[r2SCAN] NaMoF6 in Fm-3m, (001) facet, 8.4 Å thin film: magnetization M = 0.12 Bohr magnetons per atom
[HSEsol] Hf6AgSb2, slab model of the (10-10) surface, ≈13-Å-thick layer with the outermost Hf substituted by Zr, indices in the ordered crystal's lattice basis: density of states N(E) averaged over approximately EF ± 0.2 eV = 0.643 states/eV per atom
[LDA] K2SnSeTe in P2_1/m: me* = 0.34 m_0
[HSE12s] UB2O6 in C2/c, atomically thin sheet, 1-layer: calculated band gap = 5.63 eV
[r2SCAN+rVV10] In4Se3S in Pm: calculated Eg (direct) = 0.951 eV
[MACE-MPA-0 (machine-learned potential)] Cs2TeI4 in I4/mmm, neutral missing tellurium atom, 28-atom host supercell, chemical potentials taken from the elemental phases: energy of formation = 1.06 eV
[HSE06] Ba2CdPoO6 in Fm-3m, fluorine dopant on an oxygen site, sublattice concentration 1/24 (remark: doubtful): substitution energy = -1.86 eV
[r2SCAN+D3(BJ)] Zr2ZnIn in P4/mmm, (110) facet, 4.3 Å thin film: E_vac − EF = 3.68 eV
[PBEsol] VW4CN4 in P3m1, phosphorus dopant on a nitrogen site (site 4 of 4), sublattice concentration 1/16: substitution energy = 1.51 eV
[LDA] Cs2PdTe2 in Immm (remark: doubtful: it includes the strain energy of another functional's geometry): formation energy = -0.88 eV/atom
[optB88-vdW] MoCr4Pt in F-43m, iron dopant on a chromium site, sublattice concentration 1/16: density of states N(E) averaged over approximately EF ± 0.4 eV = 0.973 states/eV per atom
[r2SCAN] Hf4Cr2CN5 in P-3m1: lattice parameter along the a axis = 3.164 angstrom, c-axis lattice parameter = 15.16 angstrom
[WC] Ta4InC2P in P-6m2, neutral P-on-C antisite, 32-atom cell: density of states N(E) averaged over approximately EF ± 0.4 eV = 0.380 states/eV per atom
[r2SCAN] PdPbF6 in R-3m: lattice parameter along the a axis = 7.287 angstrom, c-axis lattice parameter = 6.985 angstrom
[MACE-MPA-0 (machine-learned potential)] ordered Ba0.5Ca0.5CuSi in P-3m1, antimony dopant on a silicon site, sublattice concentration 1/8: substitution energy = -0.91 eV
[PBEsol] TiPdP in Pnma, (001) surface, 3.6 Å film: calculated band gap = 0.00 eV
[OFR2] FeNiRh4S8 in F-43m: calculated band gap = 0.00 eV
[LDA] V7Co6 in R-3m, (10-11) facet, 4.0 Å thin film: density of states N(E) averaged over approximately EF ± 0.2 eV = 1.755 states/eV per atom
[r2SCAN] Mn2Co3Si in Cmmm: magnetization M = 1.52 Bohr magnetons per atom
[PBEsol] MnCr2TaO8, (010) film, about 10 Å thick (on the ordered crystal's own axes), with S for the outermost O (remark: doubtful: the cells may differ in a second way, such as a distortion that only some of them made, so their differences needn't come from the stated change): density of states N(E) averaged over approximately EF ± 0.2 eV = 0.478 states/eV per atom, spin polarization near the Fermi level = 58.96 %, maximum site-projected spin moment = 3.442 Bohr magnetons
[PBEsol] IrCoGe2 in Fm-3m, silicon dopant on a germanium site, sublattice concentration 1/16: net spin magnetization integrated over the cell = 11.85 Bohr magnetons, maximum site-projected spin moment = 1.150 Bohr magnetons
[r2SCAN] Mo4N3 in Imm2, oxygen dopant on a nitrogen site (site 2 of 2), 16.7% O doping: lattice parameter along the a axis = 2.857 angstrom, lattice parameter b = 7.118 angstrom, c-axis lattice parameter = 7.532 angstrom, ⟨d⟩ from the doped site to its 6 NNs = 2.244 angstrom, volume change per atom = 0.848 %
[LDA] RbMnVCl6 in P312, (11-20) surface, 9.5 Å film: density of states N(E) averaged over approximately EF ± 0.2 eV = 0.480 states/eV per atom, spin polarization near the Fermi level = 100 %, maximum site-projected spin moment = 4.341 Bohr magnetons
[r2SCAN+D3(BJ)] W2ReS5Se in Cm: average layer spacing d_avg = 6.197 angstrom
[PET-OMat-S (machine-learned potential)] SrAu5Ga in I-4m2 (remark: doubtful: the cell is unstable against strain in DFT): C11 = 76.56 GPa, C12 = 106.1 GPa, C13 = 62.23 GPa, C33 = 147.1 GPa, C44 = 12.98 GPa
[LDA] Mg2Ga2Al3 in C2/m, indium dopant on a gallium site, sublattice concentration 1/8 (remark: doubtful: it includes the strain energy of another functional's geometry): substitution energy = 0.55 eV
[SG4] Pd10ZnAg in C2/m: formation energy = -0.11 eV/atom
[PET-OMAD-S (machine-learned potential)] ordered In0.4Ga0.6As0.2Sb0.8 in Imm2: formation energy = -0.11 eV/atom
[r2SCAN+SOC] Pt5AlSi in P4/mmm, Ga substituting for Al, 1 in 4: density of states N(E) averaged over approximately EF ± 0.4 eV = 0.434 states/eV per atom
[vdW-DF-cx] Sc2RuSn in P4/mmm, (110) surface, 4.5 Å film (remark: doubtful: it includes the strain energy of another functional's geometry): surface energy per unit area = 1.52 J m⁻²
[r2SCAN] Au3Sb2 in Ibam, (010) facet, 17.0 Å thin film: E_vac − EF = 4.55 eV
[LDA] Tl2SnF2Cl4 in C2/m (remark: doubtful: it includes the strain energy of another functional's geometry): formation energy = -1.72 eV/atom